Simulation summary

Sn2MgGeO4 (Cm)
functional: r²SCAN+rVV10
remark: doubtful: it includes the strain energy of another functional's geometry
E_f: -1.55 eV/atom